According to RPBE, S substituting for Co at the Σ3 (112)[1-10] symmetric tilt grain boundary in fluorite CoSi2 (0.96 solute atoms per nm²) (remark: not checked against measurements) has a segregation energy from the same sort of site in bulk CoSi2 (negative if bound) (most stable site) of -0.51 eV.